Calculated properties

Formula, Symmetry, Method, Remark, Maximum zone-center phonon frequency (no LO-TO splitting) [cm-1]
tetragonal TlSe, I4/mcm, MACE-MPA-0 (machine-learned potential), without LO-TO splitting, 184
Ca3GeO5, P-43m, AM05, without LO-TO splitting, 733